## CsRbS (P4/nmm)
r²SCAN+rVV10 results
density: 3.71 g/cm³
energy above competing phases: 33 meV/atom
cohesive energy: 2.80 eV/atom

## Al7Ca3Cu2 (R-3m)
r2SCAN results
density: 3.17 g/cm³
energy above competing phases: 4 meV/atom
cohesive energy: 3.62 eV/atom
states at Fermi level: 0.36 per eV per atom

## F12H8K2Pd (P-1)
r²SCAN+rVV10 results
density: 2.55 g/cm³
cohesive energy: 3.46 eV/atom

## NbW (Cmmm)
r2SCAN results
density: 13.65 g/cm³
energy above competing phases: 10 meV/atom
cohesive energy: 7.25 eV/atom
states at Fermi level: 0.58 per eV per atom